We ran r²SCAN+U+rVV10 on TlBiVCl6 (P-31c) and found that its magnetic moment per atom is 0.0 μB/atom.
We ran r²SCAN+rVV10 on Rb3Tl2AgCl6 (C2/m, monoclinic) and found that its mean Bader charge on rubidium atoms is 0.85 e, its mean Bader charge on thallium atoms is 0.71 e, its mean Bader charge on silver atoms is 0.63 e and its mean Bader charge on chlorine atoms is -0.77 e.
When Fe3CrSn2(PO4)6 (R3, rhombohedral) is calculated with r²SCAN+U, the C15 is 3.4 GPa.
When sulfur(II) chloride (P212121, orthorhombic) is calculated with r²SCAN+rVV10, the hydrostatic pressure coefficient of the energy gap is -10.0 meV/GPa, the calculated hydrostatic deformation potential of the gap (dE_g/dlnV) is 0.11 eV, the calculated dE_g^dir/d ln V is 0.12 eV and the hydrostatic bulk modulus is 11.3 GPa.